Simulation summary

At the ωB97M-V/SMD//B3LYP-D4 level, Si nitride Si-N scission by H2SO4 (Si(NHSiH3)3-NH2 cluster, aqueous phase) (3 further explicit waters, etchant at 1 mol/L, its parts already together, an alternative to the lowest path found, associative path) (remark: this method missed its lab check; rough, as a constrained structure stands in for a saddle; ωB97M-V's Si-N barriers are far below those from measured etch rates) shows a Gibbs energy barrier at 25 °C (largest rise from the reactants or any minimum reached first) of 50.8 kJ/mol.
At the ωB97M-V//ωB97X-D3(BJ) level, gaseous Ir(NMe3) (name: (trimethylamine)iridium) (remark: not checked against measurements) shows an adiabatic electron affinity (the anion is in loosely held pieces) of 0.43 eV.
According to r2SCAN+rVV10, a single Ag adatom on two layers of pseudomorphic Ag on W(110) (remark: probably depends on the cell's size; the added element's arrangement is assumed) has a distance to the nearest Ag atom (at the easiest hop's saddle) of 2.66 Å, a height above the clean surface's outermost atom (at the easiest hop's saddle) of 2.17 Å, a Bader charge (at the easiest hop's saddle) of -0.01 e and a magnitude of its Hirshfeld spin moment (at the easiest hop's saddle) of 0.00 μB.
According to ωB97M-V with measured sublimation enthalpies and rev-vdW-DF2's formation energy of the solid, the reaction 9 Cu(P(CH3)3)Cp(g) + 13 Al(CH3)3(g) → Cu9Al4(s) + 9 AlCp(g) + 9 P(CH3)3(g) + 39 CH3(g) (remark: this method missed its lab check) has a reaction enthalpy at 298 K of 69.10 eV.
At the rev-vdW-DF2 level, the reaction CH2CH* → CH2C* + H* on Si-terminated CoSi2(111) (remark: this method missed its lab check) shows an activation barrier from the adsorbed reactant of 1.20 eV.
At the ωB97M-V//PBE0-D3(BJ) level, the gas-phase reaction [GaCl2(OAc)]2 → 2 GaCl2(OAc) (remark: not checked against measurements) shows a dissociation enthalpy at 298 K of 110.5 kJ/mol, a Gibbs energy of reaction at 298 K and 1 bar of 45 kJ/mol, a Gibbs energy of reaction at 500 K and 1 bar of -1 kJ/mol and a Gibbs energy of reaction at 700 K and 1 bar of -47 kJ/mol.
According to r2SCAN+rVV10, one fluorine atom on suspended graphene containing a single carbon vacancy (at the transition state for passing through) has a distance from the sheet's mid-plane of 0.22 Å, a Bader charge of F of -0.59 e, a magnetic moment in the PAW sphere of F of 0.03 μB, a shortest distance from the guest F to the sheet's C of 1.52 Å, a largest displacement of an atom of the sheet of 0.84 Å and a deformation energy of the sheet of 1.30 eV.
At the ωB97M-V//ωB97X-D3(BJ) level, the gas-phase dissociation ZrMeCl2 → ZrCl2 + CH3 (remark: not checked against measurements) shows a bond dissociation energy at 0 K of 3.17 eV.
According to HSE06, a hydrogen interstitial adjacent to strontium replacing hafnium in monoclinic HfO2 (net spin 0 μB at charge +1 and 1 μB at charge 0) (remark: one charge is never the lowest (negative U); from an extrapolated curve; such barriers missed their lab check, and real ones can be far lower) has a classical capture barrier from the configuration-coordinate curves (electron capture at charge +1) of 0.02 eV and a Marcus capture barrier (electron capture at charge +1) of 0.08 eV.
At the HISS level, silicon on the zinc site near the interface of a-Al2O3 on a-InGaZn4O7 (2.6 Å into the amorphous InGaZn4O7 from interface 1) (remark: one site in one model; shallow levels aren't counted) shows a stable charge across the gap of amorphous InGaZn4O7 of 2 e.
According to HSE06 on r2SCAN+rVV10 geometries, wurtzite Al0.75Sc0.25N with Lu on 8.33% of the cation sites (stress-free, one quasi-random Al32Sc12Lu4N48 cell) (remark: this method missed its lab check) has a computed band gap (counting any defect levels) of 4.65 eV.
At the PBEsol + transition-state theory with r2SCAN vibrations level, Al2Y (space group Fd-3m) (0.2 at.% excess Al) (remark: the same calculation in r2SCAN missed its lab check on diffusion in compounds; a lower path may exist) shows a Arrhenius activation energy at 300 °C of the net-transport (not tracer) diffusivity of whole formula units of 2.85 eV, a log10 of the net-transport (not tracer) diffusivity of whole formula units in cm²/s at 100 °C of -37.0, a log10 of the net-transport (not tracer) diffusivity of whole formula units in cm²/s at 300 °C of -25.9 and a log10 of the net-transport (not tracer) diffusivity of whole formula units in cm²/s at 400 °C of -22.0.
According to r2SCAN with semicore states, an O atom (bonded to 3 Ga at 1.87 to 1.97 Å) in amorphous In-Ga oxide (In:Ga = 1:5) (defect-free, quenched sample 1) (remark: such values missed their lab check; a learned potential made the glass) has a quadrupole coupling C_Q of ¹⁷O of 5.65 MHz.
At the B2GP-PLYP-D3(BJ)//ωB97X-D3(BJ) level, the gas-phase dissociative ionization e⁻ + OSiMe3 → Si(O)Me2 + CH3⁺ + 2 e⁻ (parent molecule: trimethylsiloxyl radical) (remark: not checked against measurements) shows a thermochemical threshold energy at 0 K of 10.71 eV.
According to r2SCAN, WGe2 (space group Pnma) (r2SCAN structure, axes b < a < c) has a mean Fermi velocity of 4.06 ×10⁵ m/s.
According to HISS, a missing nitrogen atom adjacent to lithium replacing gallium in wurtzite GaN (space group P63mc) (net spin 1 μB at charge 0 and 0 μB at charge -1, in a metastable form at charge -1) (remark: one charge is never the lowest (negative U); such barriers missed their lab check, and real ones can be far lower) has a classical capture barrier from the configuration-coordinate curves (electron capture at charge 0) of 0.38 eV, a Marcus capture barrier (electron capture at charge 0) of 0.38 eV and a Marcus capture barrier (hole capture at charge -1) of 0.09 eV.
At the ωB97M-V/SMD//B3LYP-D4 with no outer waters level, C3H5N2⁺ in water (singlet, protonated at ring N ×2; ligand, in any protonation state: pyrazole) shows a HOMO energy of -10.617 eV, a LUMO energy (may be a diffuse state) of 1.046 eV, a continuum solvation energy of -271.1 kJ/mol and a dipole moment (about the center of mass) of 3.44 D.
According to transition-state theory on optB88-vdW//r2SCAN+rVV10, the reaction O-[C3H9Si]* + MoCp2H2 → O-MoH(C5H5)2* + [C3H9Si]H (MoCp2H2 = bis(cyclopentadienyl)dihydridomolybdenum) at a full inhibitor layer of (dimethylamino)trimethylsilane (bound by SiMe3(NMe2) + H* → SiC3H9* + C2H7N; 2.8 per nm²), less one molecule per cell, on amorphous SiO2 with 4.1 OH/nm² (1.45 nm² cell, gas at 10 Pa) (remark: not checked against measurements; from a constrained structure, not a true saddle; one patch of a glass that a learned potential made; the slab has a lower form; with estimated vibrations) has a log10 of the rate constant of the reaction from the adsorbed state in s⁻¹ (250 °C) of -17.5.
At the r2SCAN+rVV10 level, a freestanding ZrO2 membrane with (010) faces and 8 cation layers, derived from the monoclinic P21/c polymorph (bare) (remark: not checked against measurements; the k-mesh can miss a band edge) shows an electron affinity (from the bulk band edge, mean of both faces) of 3.93 eV.
According to ωB97M-V/SMD//B3LYP-D4 with 12 explicit outer waters, the uncharged aqueous species [MoO2(C7H5O3)(OH)(H2O)] (octahedral, singlet, ligand bound by 1 carboxyl O and 1 phenolic O, protonated at carboxyl O; ligand, in any protonation state: salicylate) has a total intrinsic atomic orbital charge on the outer waters of 0.24 e.
At the optB88-vdW on rev-vdW-DF2 geometries level, an ordered monolayer of the phosphonic acid C4H11O3P (R-PO(OH)2 → RPO3H* + ½ H2, R = butyl) on unmodified silver (111) (4.63 molecules per nm², 1 per cell) (remark: this kind of calculation missed its lab check; such changes were mostly too negative; noisy by about 0.05 eV) shows a change in work function on coating of -0.76 eV.
According to r2SCAN with a full core hole, an O atom (neighbours Ga at 1.85 Å (which has 4 O), Ga at 1.89 Å (4 O), In at 2.15 Å (6 O); 2.51 Å from the defect) at an O vacancy (charge +2; the missing O was bonded to 2 Ga and 1 Zn; nearest metals Zn at 1.6 Å, Ga at 2.3 Å, Ga at 2.3 Å, Ga at 2.6 Å and Ga at 3.2 Å) in amorphous InGaZnO4 (1 eV broadening, energy scale calibrated to ZnO's measured peak) (remark: not checked against measurements; a learned potential made the glass) has a peak cross-section of the O K-edge absorption (1st of 2 peaks) of 1.48 Mb and a peak cross-section of the O K-edge absorption (2nd of 2 peaks) of 0.73 Mb.
According to rev-vdW-DF2, the surface reaction acac(ads) + O(ads) → CH3C(O)CHC(CH2)O(ads) + OH(ads) on Mo(321) (acac: acetylacetonate) (remark: not checked against measurements) has a reaction energy (each species adsorbed separately) of 0.14 eV.
According to LDA, tetragonal (P42/nmc) HfO2 with Si on 12.5% of the cation sites (stress-free, one quasi-random Hf28Si4O64 cell) (remark: not checked against measurements; the tetragonal cell is distorted, and is tetragonal only on average) has a shortest edge of the pseudocubic cell of 4.964 Å, a middle edge of the pseudocubic cell of 4.980 Å and a longest edge of the pseudocubic cell of 5.149 Å.